DFT results

* tetragonal YZrGe (yttrium zirconium germanide) (I4/mmm), (100) surface plane, 8.2 Å thick layer: HSE12s work function 3.33 eV
* tetragonal Nb-Rh-Pt compound Nb₄RhPt₃ (P4/mmm), (110) surface plane, 7.9 Å thick layer: DFT-PBEsol work function 4.57 eV
* SrCa2Ir (Cmcm), (001) surface, 18.4 Å film: DFT-PBEsol work function 2.78 eV
* monoclinic NbAs₂ (niobium arsenide) (C2/m), (100) surface plane, 12.2 Å thick layer: DFT-HSE06 (remark: doubtful) work function 4.89 eV
* rhombohedral Co-Pd compound Co₆Pd (R3̄m), (112̄0) surface plane, 3.8 Å thick layer: DFT-PBEsol work function 4.54 eV
* η-AuSn₄ (Ccce), (010) surface plane, 17.6 Å thick layer: DFT-PBEsol work function 4.10 eV
* tetragonal Y-Ag-Zn compound Y₃AgZn₂ (P4/mmm), (101) surface plane, 13.4 Å thick layer: DFT-PBEsol work function 3.39 eV
* hexagonal Mg-La-Au-In compound Mg₃La₃Au₂In (P6̄2m), (101̄0) surface plane, 6.5 Å thick layer: r2SCAN+SOC work function 2.69 eV
* rhombohedral Zr₄CuC₂N (R3̄m), (112̄0) surface plane, 4.9 Å thick layer: DFT (LDA) work function 3.51 eV
* Pt-In compound Pt₅In, (010) thin film, ca. 12 Å thick, outermost platinum exchanged for copper: DFT-PBEsol work function 4.20 eV
* monoclinic Y₂CrMoCSi₂ (Cm), (010) surface plane, 3.7 Å thick layer: DFT-PBEsol work function 3.71 eV
* Ni2AuSn2 (P3m1), (11-20) surface, 8.5 Å film: DFT-HSE06 work function 4.65 eV
* orthorhombic GeSiCSn (Pmm2), (010) surface plane, 16.9 Å thick layer: DFT-PBEsol work function 4.38 eV
* CaZnAl (Imm2), (100) surface, 9.0 Å film: EV93 work function 3.30 eV
* tetragonal Ir-Cu compound Ir₈Cu (I4/mmm), (110) surface plane, 17.2 Å thick layer: DFT-PBEsol work function 5.68 eV
* tetragonal HfZr₂Ti₂N₅ (hafnium zirconium titanium nitride) (I4mm), (110) surface plane, 8.9 Å thick layer: DFT-PBEsol work function 2.31 eV